Al<sub>3</sub>N<sub>4</sub>Sc (Amm2), Amm2 ordering
functional: revTPSS
absorption edge at α = 10 μm⁻¹: 3.981 eV
reflectivity at 589 nm: 17.88 %
real refractive index (589 nm): 2.465
imaginary part of the refractive index at 589 nm: 0.000
real refractive index (193 nm): 2.330
imaginary part of the refractive index at 193 nm: 1.391